DFT results

We ran DFT-r2SCAN on triclinic F1 O2 V1 in P1 and found that its B/G is 0.86, its longitudinal sound velocity is 4.60 km/s, its shear sound velocity is 3.10 km/s, its mean acoustic wave velocity is 3.38 km/s, its Debye temperature (ΘD) is 435 K and its minimum lattice thermal conductivity κ_min is 1.1 W/mK.
We ran DFT-r2SCAN on MnCuGa in P63/mmc and found that its mean Bader charge on manganese atoms is 0.62 e, its mean Bader charge on copper atoms is -0.46 e and its mean Bader charge on gallium atoms is -0.16 e.
When Sr3Pt4Ge4 in Immm is calculated with DFT-r2SCAN, the color coordinate L* is 77, the a* value is -3, the CIE b* is 5 and the CIE 1976 a,b chroma is 6.
We ran DFT-r2SCAN on orthorhombic Ni1 Rh4 Zn3 in Pmmm and found that its mean Bader charge on nickel atoms is 0.27 e, its mean Bader charge on rhodium atoms is -0.42 e and its mean Bader charge on zinc atoms is 0.46 e.
We ran DFT-r2SCAN on tetragonal Au3 Ge4 La2 Ni1 in P-4m2 and found that its per-atom electron population of the occupied La(5d) states is 2.1, its band center ε_5d − EF of occupied La states is -2.69 eV, its per-atom electron population of the occupied La(4f) states is 0.2, its band center ε_4f − EF of occupied La states is -1.94 eV, its per-atom electron population of the occupied Ni(3d) states is 8.9 and its band center ε_3d − EF of occupied Ni states is -1.48 eV.
When tetragonal Fr2 I4 Yb1 in I4/mmm is calculated with r²SCAN shifted to the HSE06 gap + spin-orbit coupling, the calculated energy difference ΔE (absorption onset minus band gap) is 0.00 eV, the direct absorption edge (α = 10 μm⁻¹) is 6.63 eV, the direct-transition absorption coefficient α(589 nm) is 0.00 per μm and the photovoltaic efficiency limit of a 0.5 μm film from direct optical transitions is 11.6 %.
When RhIr2 in Immm is calculated with DFT-r2SCAN, the volume per atom is 14.0 Å³ per atom.
We ran r²SCAN+rVV10 shifted to the HSE06 gap on triclinic C26H34Cl2N6O4 in P-1 and found that its refractive index extrapolated to infinite wavelength is 1.82, its high-frequency dielectric constant is 3.30, its RI at 589 nm is 1.89, its birefringence in the long-wavelength limit is 0.480, its birefringence at a wavelength of 589 nm is 0.582 and its constringence is 14.